When cobalt at the nickel position (CoNi) (14-fold site) in trinickel boride in Cmcm (1 in 18) is calculated with DFT (r2SCAN), the lattice constant a is 2.747 Å, the lattice constant b is 8.086 Å, the lattice constant c is 6.603 Å, the mean distance from the doped site to its 2 nearest neighbours is 2.085 Å and the change in volume per atom is 0.255 %.
We ran r2SCAN+rVV10 on NbMo3Se6Te2 in P3m1 and found that its lattice constant a is 3.403 Å and its lattice constant c is 26.57 Å.
We ran DFT (r2SCAN) on Ta substituting for In in In2Si2O7 in C2/m (1 in 6) and found that its lattice constant a is 6.871 Å, its lattice constant b is 8.658 Å, its lattice constant c is 4.677 Å, its mean distance from the doped site to its 6 nearest neighbours is 2.005 Å and its change in volume per atom is 2.543 %.
We ran DFT (r2SCAN) on gallium at the zinc position (GaZn) in Ba2Zn2AsSbF2 in P4mm (1 in 8) and found that its lattice constant a is 4.388 Å, its lattice constant c is 9.534 Å, its mean distance from the doped site to its 8 nearest neighbours is 2.916 Å and its change in volume per atom is 0.587 %.
When Ta2Ru in Cmcm is calculated with DFT (r2SCAN), the lattice constant a is 3.171 Å, the lattice constant b is 13.62 Å and the lattice constant c is 4.559 Å.
We ran DFT (r2SCAN) on aluminum at the platinum position (AlPt) in LaPt2PdSi2 in C2/m (1 in 8) and found that its lattice constant a is 7.322 Å, its lattice constant b is 4.220 Å, its lattice constant c is 7.058 Å, its mean distance from the doped site to its 7 nearest neighbours is 2.591 Å and its change in volume per atom is 0.447 %.
We ran DFT (r2SCAN) on Sr3Zr2RuO9 in P4/mmm and found that its lattice constant a is 4.083 Å and its lattice constant c is 12.23 Å.
When Lu substituting for Hf in HfZr2S4Se2 in P3m1 (1 in 4) is calculated with r2SCAN+D3(BJ), the lattice constant a is 3.714 Å, the lattice constant c is 17.71 Å, the mean distance from the doped site to its 6 nearest neighbours is 2.684 Å and the change in volume per atom is -0.237 %.